With DFT-r2SCAN, we obtain for the 11 O atoms (those within 4 Å of the defect) at interstitial H (charge -1; as H on metal; nearest metals In at 1.9 Å, In at 1.9 Å, Zn at 3.5 Å, Zn at 3.5 Å and In at 3.6 Å) in amorphous InGaZnO_x (In/Ga/Zn molar ratio 4/2/3) (remark: not checked against measurements; a learned potential made the glass; usually not the lowest form at this charge; includes a lasting rearrangement of the glass; without the cell's charged background, about 0.2 eV higher per unit of positive charge) an average initial-state O 1s BE shift vs. the same atoms in the defect-free cell of -0.09 eV.
Calculations on aqueous [FeF2(OH)(H2O)]⁻ (distorted tetrahedral, quintet) with B3LYP-D4/C-PCM with no outer waters yield an O–H bond length of the H with the most positive partial charge of 0.971 angstrom, a vibrational ZPE of 100.6 kJ mol⁻¹ and a CN(Fe) of 4.